Task: estimate the Tersoff (force field) result for trigonal ordered Ge0.875Si0.125 (space group P3m1) (under biaxial strain of -1% in the (0001) plane).
Answer: total energy per atom referenced to zero strain 2.642 meV atom⁻¹ and mean in-plane stress σ_∥ (positive = tensile) -1.940 GPa